Q: What does SevenNet-l3i5 (machine-learned potential) give for LiZnSO4F (C2/c)?
A: The lowest ω$_{opt}$(Γ) (< 0 if imaginary) is -128.6 cm-1.